{"compound": "BaSr2F6", "space_group": "I4/mmm, No. 139", "method": "PBE0", "ΔHf [eV/atom]": -4.08}